Simulation summary

- amorphous Si3N4 with 4.3 NH2 and 4.3 NH per nm², reaction [CHO2]* + Hf(NMe2)4 → NMe2* + [CHO2]Hf(NMe2)3 (Hf(NMe2)4 = tetrakis(dimethylamido)hafnium) at a full inhibitor layer of HCOOH (bound by HCOOH + NH2* → CHO2* + NH3; 4.3 per nm²), less one molecule per cell,, 1.16 nm² cell, gas at 10 Pa: transition-state theory on optB88-vdW//r2SCAN+rVV10 (remark: not checked against measurements; an unconfirmed saddle; its edge-sharing tetrahedra may be unusually reactive; one patch of a glass that a learned potential made; the slab has a lower form; with estimated vibrations) log10 of the net rate per site in s⁻¹, ignoring competing reactions (150 °C) -3.4, log10 of the net rate per site in s⁻¹, ignoring competing reactions (250 °C) -3.8, log10 of the net rate per site in s⁻¹, ignoring competing reactions (350 °C) -4.1
- Cu(111) (clean surface), reaction AlH3(NMe3) → AlH2(NMe3)* + H* (AlH3(NMe3) = trihydrido(trimethylamine)aluminium), in-plane cell area 0.88 nm², pressure of the gas 10 Pa: transition-state theory on r2SCAN+rVV10 (remark: this method missed its lab check on sticking probabilities; assumes that the H is carried off; no saddle was found) log10 of the net rate per site in s⁻¹, ignoring competing reactions (150 °C) 4.4, log10 of the net rate per site in s⁻¹, ignoring competing reactions (250 °C) 4.4, log10 of the net rate per site in s⁻¹, ignoring competing reactions (350 °C) 4.3, log10 of the net rate per site in s⁻¹, ignoring competing reactions (450 °C) 4.3
- a-Al2O3 with a surface OH coverage of 7.2 per nm², reaction [C4H10O3Si]H* + MoO2Cl2 → [C4H10O3Si]MoO2Cl* + HCl at a full inhibitor layer of butyltrihydroxysilane (bound by Si(nBu)(OH)3 + OH* → SiC4H11O3* + H2O; 3.6 per nm²), less one molecule per cell,, in-plane cell area 1.11 nm², pressure of the gas 10 Pa: transition-state theory on optB88-vdW//r2SCAN+rVV10 (remark: not checked against measurements; an unconfirmed saddle; one patch of a glass that a learned potential made; the reference layer relaxed to a lower form; the separated products may be too high; the slab has a lower form; with estimated vibrations) log10 of the net rate per site in s⁻¹, ignoring competing reactions (250 °C) -1.6, log10 of the net rate per site in s⁻¹, ignoring competing reactions (400 °C) -1.3, log10 of the net rate per site in s⁻¹, ignoring competing reactions (550 °C) -1.1
- a-TiO2 with a surface OH coverage of 4.1 per nm², reaction O-H* + MoO2Cl2 → O-MoO2Cl* + HCl, in-plane cell area 1.46 nm², pressure of the gas 10 Pa: transition-state theory on HSE06-D3(BJ)//r2SCAN+rVV10 (remark: r2SCAN+rVV10 missed its lab check on sticking probabilities; a higher saddle may lie on the way; one patch of a glass that a learned potential made) log10 of the net rate per site in s⁻¹, ignoring competing reactions (150 °C) 4.3, log10 of the net rate per site in s⁻¹, ignoring competing reactions (250 °C) 4.2, log10 of the net rate per site in s⁻¹, ignoring competing reactions (350 °C) 4.2, log10 of the net rate per site in s⁻¹, ignoring competing reactions (450 °C) 4.1
- Co(0001) (clean surface), reaction [C4H9S]* + MoO2Cl2 → Cl* + [C4H9S]MoO2Cl* at a full inhibitor layer of butanethiol (bound by BuSH → C4H9S* + ½ H2; 6.1 per nm²), less one molecule per cell,, in-plane cell area 1.47 nm², pressure of the gas 10 Pa: transition-state theory on r2SCAN+rVV10 (remark: not checked against measurements; a higher saddle may lie on the way; no saddle was found; the product can fall back, so it assumes a further step that takes 1 s; the products lie above the transition state; with estimated vibrations) log10 of the net rate per site in s⁻¹, ignoring competing reactions (250 °C) -1.2, log10 of the net rate per site in s⁻¹, ignoring competing reactions (400 °C) -0.9, log10 of the net rate per site in s⁻¹, ignoring competing reactions (550 °C) -1.8
- dried amorphous SiO2 surface exposing strained Si sites (free OH density 1.4 nm⁻²), reaction [C6H6N]* + Ru(tmm)(CO)3 → [C6H6N]Ru(tmm)(CO)2* + CO (Ru(tmm)(CO)3 = tricarbonyl(trimethylenemethane)ruthenium) at a full inhibitor layer of aniline (bound by aniline → C6H6N* + H*; 1.4 per nm²), in-plane cell area 1.45 nm², pressure of the gas 10 Pa: transition-state theory on optB88-vdW//r2SCAN+rVV10 (remark: not checked against measurements; an unconfirmed saddle; one patch of a glass that a learned potential made; the slab has a lower form; with estimated vibrations) log10 of the net rate per site in s⁻¹, ignoring competing reactions (150 °C) -12.8, log10 of the net rate per site in s⁻¹, ignoring competing reactions (250 °C) -10.6, log10 of the net rate per site in s⁻¹, ignoring competing reactions (350 °C) -9.1
- H-terminated Si(100)-(2×1), one H per surface dimer atom, reaction Si-H* + Hf(NMe2)4 → Si-NMe2* + HfH(NMe2)3 (Hf(NMe2)4 = tetrakis(dimethylamido)hafnium) at a full inhibitor layer of butylphosphonic acid (bound by BuPO3H2 + H* → PC4H10O3* + H2; 5.1 per nm²), in-plane cell area 1.18 nm², pressure of the gas 10 Pa: transition-state theory on r2SCAN+rVV10 (remark: not checked against measurements; a surface atom is drawn up, over an unknown barrier; from a constrained structure, not a true saddle; other bonds change too; the final products' energy is unknown; with estimated vibrations) log10 of the net rate per site in s⁻¹, ignoring competing reactions (150 °C) -68.8, log10 of the net rate per site in s⁻¹, ignoring competing reactions (250 °C) -56.7, log10 of the net rate per site in s⁻¹, ignoring competing reactions (350 °C) -48.5
- amorphous MoO3 with 4.1 OH per nm² (a model of molybdenum's native oxide), reaction O-H* + MoOF4 → O-MoOF3* + HF, 1.46 nm² cell, gas at 10 Pa: transition-state theory on r2SCAN+rVV10 (remark: this method missed its lab check on sticking probabilities; a lower path may exist; from a constrained structure, not a true saddle; one patch of a glass that a learned potential made; other bonds change too; the product isn't quite the equation's; with estimated vibrations) log10 of the net rate per site in s⁻¹, ignoring competing reactions (150 °C) 1.1, log10 of the net rate per site in s⁻¹, ignoring competing reactions (250 °C) 1.5, log10 of the net rate per site in s⁻¹, ignoring competing reactions (350 °C) 1.7, log10 of the net rate per site in s⁻¹, ignoring competing reactions (450 °C) 1.9
- clean TiN(100) surface, reaction Ru(chd)(CO)3 → C9H7O3Ru* + H* (by C-H scission, on the surface's metal atoms; Ru(chd)(CO)3 = tricarbonyl(1,3-cyclohexadiene)ruthenium) at a full inhibitor layer of butylphosphonic acid (bound by BuPO3H2 → PC4H10O3* + ½ H2; 5.6 per nm²), less one molecule per cell,, in-plane cell area 1.78 nm², pressure of the gas 10 Pa: transition-state theory on r2SCAN+rVV10 (remark: not checked against measurements; from a constrained structure, not a true saddle; the final products' energy is unknown; with estimated vibrations) log10 of the net rate per site in s⁻¹, ignoring competing reactions (150 °C) -36.9, log10 of the net rate per site in s⁻¹, ignoring competing reactions (250 °C) -30.2, log10 of the net rate per site in s⁻¹, ignoring competing reactions (350 °C) -25.6
- bare Ru(0001), reaction HfCp(NMe2)3 → Hf(C5H5)(NMe2)2* + NMe2* (HfCp(NMe2)3 = (cyclopentadienyl)tris(dimethylamido)hafnium) at a full inhibitor layer of pyridine (bound by pyridine → pyridine*; 2.5 per nm²), 1.57 nm² cell, gas at 10 Pa: transition-state theory on r2SCAN+rVV10 (remark: not checked against measurements; the inhibitors move aside, over an unknown barrier; the product can fall back, so it assumes a further step that takes 1 s; with estimated vibrations) log10 of the net rate per site in s⁻¹, ignoring competing reactions (150 °C) -17.4, log10 of the net rate per site in s⁻¹, ignoring competing reactions (250 °C) -18.0, log10 of the net rate per site in s⁻¹, ignoring competing reactions (350 °C) -18.4
- Cu2O(100) with 5.6×10¹⁴ cm⁻² bridging OH (copper native oxide model), reaction C6H11O* + H2 → C6H12O + H* at a full inhibitor layer of 3-hexyne (bound by hexyne + H* → C6H11*; 2.8 per nm²), in-plane cell area 1.43 nm², pressure of the gas 10 Pa: transition-state theory on r2SCAN+rVV10 (remark: this method missed its lab check on layers' densities and losses; an unconfirmed saddle; with estimated vibrations) log10 of the net rate per site in s⁻¹, ignoring competing reactions (150 °C) -8.3, log10 of the net rate per site in s⁻¹, ignoring competing reactions (250 °C) -6.1, log10 of the net rate per site in s⁻¹, ignoring competing reactions (350 °C) -4.6, log10 of the net rate per site in s⁻¹, ignoring competing reactions (450 °C) -3.5
- a-HfO2 with a surface OH coverage of 6.7 per nm², reaction Ru(tmm)(CO)3 → Ru(tmm)(CO)2* + CO (Ru(tmm)(CO)3 = tricarbonyl(trimethylenemethane)ruthenium) at a full inhibitor layer of butylphosphonic acid (bound by BuPO3H2 + OH* → PC4H10O3* + H2O; 3.3 per nm²), in-plane cell area 1.19 nm², pressure of the gas 10 Pa: transition-state theory on optB88-vdW//r2SCAN+rVV10 (remark: not checked against measurements; a higher saddle may lie on the way; an unconfirmed saddle; an upper limit; assumes that the by-product leaves freely; one patch of a glass that a learned potential made; the final products' energy is unknown; with estimated vibrations) log10 of the net rate per site in s⁻¹, ignoring competing reactions (150 °C) -29.6, log10 of the net rate per site in s⁻¹, ignoring competing reactions (250 °C) -24.1, log10 of the net rate per site in s⁻¹, ignoring competing reactions (350 °C) -20.3
- bare Si0.5Ge0.5(100), with buckled dimers (p(2×2)), reaction Si2H6 → SiH3* + SiH3*, 1.22 nm² cell, gas at 10 Pa: transition-state theory on r2SCAN+rVV10 (remark: this method missed its lab check on sticking probabilities; a lower path may exist; one random arrangement of the alloy; with estimated vibrations) log10 of the net rate per site in s⁻¹, ignoring competing reactions (150 °C) -1.4, log10 of the net rate per site in s⁻¹, ignoring competing reactions (250 °C) -1.2, log10 of the net rate per site in s⁻¹, ignoring competing reactions (350 °C) -1.1, log10 of the net rate per site in s⁻¹, ignoring competing reactions (450 °C) -0.9
- Mo(110) (clean surface), reaction [C4H9O3P]H* + Hf(NMe2)4 → [C4H9O3P]Hf(NMe2)3* + HNMe2 (Hf(NMe2)4 = tetrakis(dimethylamido)hafnium) at a full inhibitor layer of butylphosphonic acid (bound by BuPO3H2 → PC4H10O3* + ½ H2; 5.9 per nm²), in-plane cell area 1.54 nm², pressure of the gas 10 Pa: transition-state theory on r2SCAN+rVV10 (remark: not checked against measurements; from a constrained structure, not a true saddle; the final products' energy is unknown; with estimated vibrations) log10 of the net rate per site in s⁻¹, ignoring competing reactions (150 °C) -64.8, log10 of the net rate per site in s⁻¹, ignoring competing reactions (250 °C) -53.6, log10 of the net rate per site in s⁻¹, ignoring competing reactions (350 °C) -46.0
- Pt(111) (clean surface), reaction [C2H4O]H* + HfCl4 → [C2H4O]HfCl3* + HCl at a full inhibitor layer of ethanol (bound by EtOH → C2H5O* + ½ H2; 4.2 per nm²), in-plane cell area 1.67 nm², pressure of the gas 10 Pa: transition-state theory on rev-vdW-DF2//r2SCAN+rVV10 (remark: not checked against measurements; from a constrained structure, not a true saddle; the reference layer relaxed to a lower form; with estimated vibrations) log10 of the net rate per site in s⁻¹, ignoring competing reactions (150 °C) -0.1, log10 of the net rate per site in s⁻¹, ignoring competing reactions (250 °C) 0.6, log10 of the net rate per site in s⁻¹, ignoring competing reactions (350 °C) 0.5
- AlN(0001) slab in which three of every four top aluminum atoms carry NH2 and the fourth carries NH3, reaction N-H* + HfCp2Cl2 → N-Hf(C5H5)Cl2* + CpH (with that N pulled off the surface, so that the unit has no bond to the surface; HfCp2Cl2 = dichlorobis(cyclopentadienyl)hafnium), in-plane cell area 1.00 nm², pressure of the gas 10 Pa: transition-state theory on ωB97M-V//r2SCAN+rVV10 (remark: r2SCAN+rVV10 missed its lab check on sticking probabilities; a higher saddle may lie on the way; a lower path may exist; a product has no bond to the surface, and might desorb; the polar slab has an unscreened field; with estimated vibrations) log10 of the net rate per site in s⁻¹, ignoring competing reactions (150 °C) -29.2, log10 of the net rate per site in s⁻¹, ignoring competing reactions (250 °C) -23.9, log10 of the net rate per site in s⁻¹, ignoring competing reactions (350 °C) -20.2, log10 of the net rate per site in s⁻¹, ignoring competing reactions (450 °C) -17.6
- a-InGaZnO4 with a surface OH coverage of 6.9 per nm², reaction C6H6N* + H* → aniline at a full inhibitor layer of aniline (bound by aniline + OH* → C6H6N* + H2O; 4.3 per nm²), 1.16 nm² supercell: transition-state theory on rev-vdW-DF2//r2SCAN+rVV10 (remark: r2SCAN+rVV10 missed its lab check on layers' densities and losses; one patch of a glass that a learned potential made; the loss may only thin the layer; the slab has a lower form) log10 of the net rate per site in s⁻¹, ignoring competing reactions (150 °C) -2.7, log10 of the net rate per site in s⁻¹, ignoring competing reactions (250 °C) 0.4, log10 of the net rate per site in s⁻¹, ignoring competing reactions (350 °C) 2.5, log10 of the net rate per site in s⁻¹, ignoring competing reactions (450 °C) 4.0
- clean (001) surface of C54-type TiSi2, reaction MoCl5 → MoCl4* + Cl* at a full inhibitor layer of butylphosphonic acid (bound by BuPO3H2 → PC4H10O3* + H*; 3.8 per nm²), less one molecule per cell,, in-plane cell area 1.57 nm², pressure of the gas 10 Pa: transition-state theory on r2SCAN+rVV10 (remark: not checked against measurements; an unconfirmed saddle; other bonds change too; the adsorbed precursor is ionized, so this holds only at about one per cell; the slab has a lower form; with estimated vibrations) log10 of the net rate per site in s⁻¹, ignoring competing reactions (250 °C) 4.1, log10 of the net rate per site in s⁻¹, ignoring competing reactions (400 °C) 4.1, log10 of the net rate per site in s⁻¹, ignoring competing reactions (550 °C) 4.0
- W(110) (clean surface), reaction Mo(CO)6 → Mo(CO)6* (between the inhibitors) at a full inhibitor layer of isopropanol (bound by iPrOH → C3H7O* + ½ H2; 4.0 per nm²), less one molecule per cell,, in-plane cell area 1.48 nm², pressure of the gas 10 Pa: transition-state theory on optB88-vdW//r2SCAN+rVV10 (remark: not checked against measurements; from a constrained structure, not a true saddle; the inhibitors move aside, over an unknown barrier; the top may be a constrained point on the way into the layer; with estimated vibrations) log10 of the net rate per site in s⁻¹, ignoring competing reactions (150 °C) -7.3, log10 of the net rate per site in s⁻¹, ignoring competing reactions (250 °C) -6.4, log10 of the net rate per site in s⁻¹, ignoring competing reactions (350 °C) -5.7
- hydroxylated monoclinic ZrO2(-111), with 4.5 bridging OH per nm², reaction Ru(tmm)(CO)3 → Ru(tmm)(CO)2* + CO (Ru(tmm)(CO)3 = tricarbonyl(trimethylenemethane)ruthenium) at a full inhibitor layer of butanethiol (bound by BuSH + OH* → C4H9S* + H2O; 3.0 per nm²), less one molecule per cell,, 1.33 nm² cell, gas at 10 Pa: transition-state theory on r2SCAN+rVV10 (remark: not checked against measurements; from a constrained structure, not a true saddle; other bonds change too; the constraint may raise the top; with estimated vibrations) log10 of the net rate per site in s⁻¹, ignoring competing reactions (150 °C) -12.6, log10 of the net rate per site in s⁻¹, ignoring competing reactions (250 °C) -10.4, log10 of the net rate per site in s⁻¹, ignoring competing reactions (350 °C) -8.8